According to DFT (r2SCAN), ordered SnSe0.75S0.25 (Pm-3m, #221) (remark: doubtful: it includes the strain energy of another functional's geometry) has an E_f of -0.38 eV per atom.
At the DFT (LDA) level, ordered CdSe0.5Te0.125S0.375 (R3m, #160) (remark: doubtful: it includes the strain energy of another functional's geometry) shows an E_f of -0.52 eV per atom.